Computed values

vdW-DF2 predicts that 1,3-diisopropyltriazene adsorbed on bare Cu(111) (intact molecule, surface coverage 0.67 nm^-2) has a closest bonding distance of adsorbate N to surface Cu of 2.16 Å.